Simulation summary

Formula	Case	Theory	Remark	Shortest bond from adsorbate Ga to surface Si [Å]	Shortest bond from adsorbate Cl to surface Ni [Å]	Shortest bond from adsorbate Cl to surface Si [Å]	Largest Ga-Cl bond length change upon adsorption [Å]
GaCl$_3$ on unpassivated NiSi(010) in Pnma notation (short axis = b)	non-dissociative adsorption, θ = 0.89 nm⁻²	r2SCAN+rVV10	partly dissociated, with a bond stretched by over 18%; the thin slab distorts; the surface is metastable, as it has a lower form; at best metastable, as a reacted form is lower in r2SCAN+rVV10	2.40	2.33	2.21	0.393